We ran PBE+D3(BJ) on In-site Pb in CuPt-type In₀.₅Ga₀.₅P (on 1 of 7 sublattice sites) and found that its calculated largest eigenvalue gap in the neighborhood of the Fermi level is 0.582 eV and its calculated electronic gap between occupied and empty levels is 0.000 eV. Experiment gives undoped In0.5Ga0.5P (CuPt-ordered, R3m) a band gap of 1.85 eV (298 K, ordered alloy, smallest gap observed).